## Fe2Ni5Pt5 [C2/m]
r2SCAN meta-GGA results
mean atomic volume: 13.0 Å³ per atom

## CuSbS2 [Pnma]
r²SCAN+rVV10 results
remark: elastically unstable
elastic constant C44: 24.1 GPa
elastic constant C55: 11.9 GPa
elastic constant C66: -4.4 GPa

## Ag2HgSeI2 [Cmc21]
r²SCAN+rVV10 results
Ag 4d orbital occupancy per atom: 9.9
Ag 4d-band center vs. VBM (occupied states): -2.89 eV
Hg 5d orbital occupancy per atom: 9.9
Hg 5d-band center vs. VBM (occupied states): -6.67 eV
Se 4p orbital occupancy per atom: 4.8
Se 4p-band center vs. VBM (occupied states): -2.74 eV

## Pd7AuSe2 [I4/mmm]
r2SCAN meta-GGA results
R at λ = 450 nm: 56 %
R at λ = 550 nm: 58 %
R at λ = 633 nm: 59 %
R at λ = 650 nm: 58 %

## YSc2Pd4Al [R-3m]
r2SCAN meta-GGA results
Y-4d N(E_F) per eV per Y atom: 0.71
Sc-3d N(E_F) per eV per Sc atom: 0.83
Pd-4d N(E_F) per eV per Pd atom: 0.15
Al-3p N(E_F) per eV per Al atom: 0.46

## NbRh5Si [P4/mmm]
r2SCAN meta-GGA results
intraband plasma frequency: 4.95 eV
Fermi-surface rms average of v_F: 4.93 ×10⁵ m/s
interconnect figure of merit ρλ: 11.2 ×10⁻¹⁶ Ω m²
minimum plasma frequency: 4.89 eV
Drude plasma energy (maximum over directions): 5.05 eV
best-axis ρλ: 10.6 ×10⁻¹⁶ Ω m²

## Y6AsP3Se2 [C2/m]
r2SCAN meta-GGA results
imaginary part of the interband dielectric function at 3 eV: 8.3
imaginary part of the interband dielectric function at 5 eV: 8.7

## Y8BiSb5 [I-4]
r²SCAN+rVV10 results
K_0: 69 GPa

## Ca2Ni3ZnSi4 [P-4m2]
r2SCAN meta-GGA results
unscreened intraband plasma energy: 5.22 eV
smallest eigenvalue of the unscreened plasma frequency tensor: 4.21 eV
position of the lowest plasmon resonance: 16.23 eV
negative of the ratio of the real to the imaginary part of the permittivity at 633 nm: 0.52
α_s (opaque sample): 37 %
T_vis of a 10 nm film: 40 %

## ScSnO2 [R-3m]
r2SCAN meta-GGA results
ε_1 at 633 nm: -5.3
imaginary part of the dielectric function at 633 nm: 0.88

## Y6C2SeS3 [C2/m]
r2SCAN meta-GGA results
energy width ΔE of the hyperbolic window: 0.00 eV
average imaginary part of the interband relative permittivity (800–2500 nm): 7.8

## chalcophanite (ZnMn3O7·3H2O)
r²SCAN+U+rVV10 results
net magnetization: 0.45 Bohr magnetons per atom

## MnIn2O5 [Pnma]
r²SCAN+U results
mean atoms-in-molecules (AIM) charge on Mn: 2.04 e
mean atoms-in-molecules (AIM) charge on In: 1.98 e
mean atoms-in-molecules (AIM) charge on O: -1.20 e

## HgCo(CO3)2 [R-3]
r²SCAN+U results
mean atoms-in-molecules (AIM) basin volume for Hg: 17.6 Å³
mean atoms-in-molecules (AIM) basin volume for Co: 9.2 Å³
mean atoms-in-molecules (AIM) basin volume for C: 3.0 Å³
mean atoms-in-molecules (AIM) basin volume for O: 12.4 Å³

## Rb2KCdH5 [I4/mcm]
r²SCAN shifted to the HSE06 gap results
long-wavelength refractive index: 1.70
ε_inf: 2.89
index of refraction at 589 nm: 1.75
birefringence Δn at long wavelengths: 0.018
Δn(589 nm): 0.022
constringence: 21

## MnC10O2N8H8 [P-1]
r²SCAN+rVV10 results
rigidity modulus: 8.7 GPa
elastic modulus (E): 22.6 GPa
Poisson coefficient: 0.30
density ρ: 1.76 g cm⁻³
bulk modulus: 12.5 GPa
Ranganathan–Ostoja-Starzewski anisotropy index: 4.7